With transition-state theory on rev-vdW-DF2//r2SCAN+rVV10 (no better than guessing on published processes), we obtain for the initial uptake of MoO2Cl2 after the inhibitor methanesulfonic acid (100 Pa; a full layer wherever it stays) on bare Mo(110) versus amorphous Si3N4 with surface densities of 4.3 nm⁻² NH2 and 4.3 nm⁻² NH (precursor supplied at 10 Pa) (remark: this method missed its lab check on sticking probabilities; first steps on ideal surfaces, not a film's selectivity; one patch of a glass that a learned potential made; the limits are for a further step that takes 1 s or no time; the slab has a lower form; this approach missed its lab check on selectivity; uptake on Mo(110) is rough; uptake on Si3N4 may be too high) a lower bound on log10(r_uptake on Mo(110) / r_uptake on Si3N4) at 250 °C of 1.7, a lower bound on log10(r_uptake on Mo(110) / r_uptake on Si3N4) at 400 °C of -1.7, a lower bound on log10(r_uptake on Mo(110) / r_uptake on Si3N4) at 550 °C of -3.9, an upper bound on log10 of the uptake-rate ratio, Mo(110) to Si3N4, at 250 °C of 5.1, an upper bound on log10 of the uptake-rate ratio, Mo(110) to Si3N4, at 400 °C of 4.0 and an upper bound on log10 of the uptake-rate ratio, Mo(110) to Si3N4, at 550 °C of 3.3.